First-principles data

RhAl (CsCl prototype), Σ3 (112)[1-10] symmetric tilt GB, N interstitial (most stable interstitial site, one solute atom per 0.87 nm²) was studied in r2SCAN (remark: not checked against measurements), where its segregation energy from an interstitial site in bulk RhAl (negative if bound) equals -2.07 eV.